crystal  system  functional  remark  Bader effective charge of the struck silicon atom before momentum transfer [e]  mean Bader charge ⟨q_Si⟩ of its bonding partners before the recoil [e]
Br-modified Si(100) (13.5 Br atoms/nm² added to the clean p(2×2) buckled-dimer surface)  recoil ejection of Si2Br5 from the surface, 1.18 nm² cell, 0 K, initial velocity along the outward normal given to the whole Si2Br5 unit, which is anchored by 1 Si-Si bond and whose Si sits 3.48 Å below the top atom  DFT-r2SCAN  Bader's method divides the host's own bonds unreliably  1.26  0.62